compound; space group; case; functional; remark; result
rhombohedral MoNiAl₁₀; #148; Pd_Ni, 1 in 4; MACE-MPA-0 (machine-learned potential); -; substitution energy -0.71 eV
RuRh3Al4; Pmmm; -; r2SCAN; -; density of states within about 0.4 eV of the Fermi level 0.179 states/eV per atom
NbWMo2Te8; P-6m2; As substituting for Te (site 4 of 4), 1 in 32; r2SCAN; doubtful: the cells may differ in a second way, such as a distortion that only some of them made, so their differences needn't come from the stated change; density of states within about 0.4 eV of the Fermi level 0.363 states/eV per atom
monoclinic W₂MoGe₃Si₃; #8; -; r2SCAN; -; "lattice constant a 8.634 Å; lattice constant b 3.266 Å; lattice constant c 9.809 Å"
tetragonal Ag₂CuSnS₄; #82; Oᵢ⁰, 32-atom cell; HSE12; -; density of states within about 0.4 eV of the Fermi level 0.391 states/eV per atom
RuAl2; Fddd; Cl substituting for Ru, 1 in 8; MGGAC; -; "net spin moment of the cell 0.948 μB; largest spin moment on one atom 0.152 μB"
monoclinic Ti₆MoCo₅; #12; Ir_Co (site 2 of 3), 1 in 15; PBEsol; -; "density of states within about 0.4 eV of the Fermi level 0.895 states/eV per atom; spin polarisation near the Fermi level 9.25 %; net spin moment of the cell 5.179 μB; largest spin moment on one atom 0.632 μB"
tetragonal ScSbO₄; #109; -; AM05; -; "computed widest gap near the Fermi level 1.300 eV; computed gap between filled and empty levels 1.300 eV"